## an O vacancy near the interface of amorphous Al2O3 on monolayer MoS2, 5.2 Å into the amorphous Al2O3 from interface 1, at a site bonded to 3 Al
HSE06+D3(BJ) results
remark: one site in one model; shallow levels aren't counted; a lower structure may be missing
charge state stable throughout the bandgap of single-layer MoS₂: 2 e

## O vacancy near the interface of amorphous HfO₂ on single-layer MoS₂, interface 2, depth 2.2 Å into a-HfO₂, 3 hafnium neighbors
r2SCAN+rVV10 results
remark: one site in one model; shallow levels aren't counted; a lower structure may be missing
charge state stable throughout the bandgap of single-layer MoS₂: 2 e